{"compound": "TiSn2S4Se2", "space_group": "Cm", "method": "SevenNet-0+D3(BJ) (machine-learned potential)", "K_0 [GPa]": 33}
{"compound": "InAl2P3", "space_group": "P3m1", "system": "nanosheet, 1 layer thick", "method": "r2SCAN", "remark": "doubtful: it includes the strain energy of another functional's geometry", "E_form [eV/atom]": 0.21}
{"compound": "3R-MoSSe", "space_group": "R3m", "system": "sheet, 4 layers", "method": "LDA", "remark": "doubtful", "IP [eV]": 4.07}
{"compound": "In5AlPAs5", "space_group": "P1", "system": "neutral antisite P on the In sublattice (site 3 of 5), 24-atom simulation cell, with respect to the elemental phases", "method": "PBEsol", "remark": "doubtful", "ΔE_f [eV]": 1.94}